Computed values

GGA-PBEsol gives Ca4ZnCu5Al2 (space group Amm2) a V/N of 17.9 Å3/atom.
HSE06 gives NiCr2SnO6 (space group R3) a net magnetization of 0.40 Bohr magnetons per atom.
vdW-DF-C09 predicts that Mn5In (space group Cmmm) has a N(E) within ~0.2 eV of EF of 1.010 states/eV per atom, an electron spin polarization in an energy window around EF of 3.31 % and a largest atomic spin magnetic moment of 2.905 μB.
r²SCAN predicts that Ti3Ag3Pt2 (space group R-3m) has a lattice parameter a of 5.680 Å, a c-axis lattice parameter of 13.97 Å, a ρ of 10.95 g/cm³ and an average distance from each atom to its closest neighbor of 2.840 Å.
PET-OMat-S (machine-learned potential) gives kesterite Ag2CdSnSe4 an energy relative to the ordered I-42m structure of -5.060 meV per atom.
r²SCAN predicts that GeSi5C6 (space group P-4m2) (on the lattice of SnSi5C6) has an average distance from each atom to its closest neighbor of 1.929 Å and an average distance from the Ge site to its 4 nearest neighbors of 1.990 Å.
GGA-PBEsol predicts that V2Cu (space group Fmmm) (+2.4% biaxial strain in the (001) plane) has a theoretical band-gap energy of 0.00 eV.
GGA-PBEsol gives Ba2GaSnAs (space group P21/m) a formation energy of -0.77 eV atom⁻¹.